Q: What does DFT-PBEsol give for ordered Zn₀.₂₅Cd₀.₇₅Te [No. 1]?
A: The E_form is -0.26 eV atom⁻¹.

Q: What does HISS give for the (001) face of TlCdBr₃ [No. 62] (slab thickness = 7.6 Å)?
A: The IP is 7.37 eV.

Task: estimate the DFT-r2SCAN result for manganese substituting for niobium (Mn_{Nb}) in A15 Nb₃Si [No. 223] (1/24 substitution).
Answer: density of states within about 0.4 eV of the Fermi energy 0.975 states/eV per atom

Q: What does SCAN+rVV10 give for neutral antisite barium on the magnesium sublattice (Ba_{Mg}) (14-fold site) in ordered Ba₀.₇₅Sr₀.₂₅Mg [No. 123] (32-atom supercell)?
A: The density of states within about 0.4 eV of the Fermi energy is 0.959 states/eV per atom.

Q: What does DFT-PBEsol give for a (110)-cut slab of MnPt₂Al (t ≈ 12 Å, outermost Al atoms replaced with Zn)?
A: The total magnetic moment per atom is 1.05 μB/atom.

Q: What does DFT-r2SCAN give for the (110) face of ScAgZn₂ [No. 225] (slab thickness = 13.5 Å)?
A: The density of states within about 0.2 eV of the Fermi energy is 0.366 states/eV per atom.

Q: What does r2SCAN+SOC give for the (101) face of Sr₂Pd [No. 140] (slab thickness = 5.1 Å) (remark: doubtful: it includes the strain energy of another functional's geometry)?
A: The E_surf is 0.46 J m-2.

Q: What does DFT-PBEsol give for a neutral missing calcium atom (v_{Ca}) (5-fold site) in Ca₄Pt₃ [No. 166] (28-atom supercell)?
A: The density of states within about 0.4 eV of the Fermi energy is 0.322 states/eV per atom.

Q: What does MACE-MPA-0 (machine-learned potential) give for Hf2TiCrC4 [C2/m]?
A: The atomic volume is 10.9 A^3/atom.

Task: estimate the optPBE-vdW result for a (110)-cut slab of Pd₄AuCu (t ≈ 12 Å, outermost Au atoms replaced with Ag).
Answer: electron work function 5.20 eV

Task: estimate the DFT-PBEsol result for ordered Hf₀.₇₅Ti₀.₂₅Se₂ [No. 1] (remark: doubtful: the gap is so narrow that the bands may be inverted).
Answer: conduction-band effective mass 0.88 m_e

Q: What does MGGAC give for hafnium substituting for lead (Hf_{Pb}) in tetragonal perovskite PbTiO₃ (1/8 substitution)?
A: The calculated maximum gap around the Fermi energy is 2.635 eV and the calculated occupied-unoccupied gap is 0.000 eV.

Task: estimate the DFT-r2SCAN result for the (100) face of Rh₄CoNi₅ [No. 12] (slab thickness = 12.8 Å).
Answer: electron work function 4.47 eV

Task: estimate the DFT-HSE06 result for the (110) face of Fe₂Al [No. 141] (slab thickness = 3.8 Å).
Answer: electron work function 4.01 eV

Task: estimate the PET-OMat-S (machine-learned potential) result for the (10-10) surface of ScPd2Ga [P63/mmc] (7.4 Å film).
Answer: E_surf 1.50 J m-2

Task: estimate the DFT-r2SCAN result for the (010) face of SrAu₂SnSe₄ [No. 23] (slab thickness = 7.9 Å).
Answer: E_surf 0.32 J m-2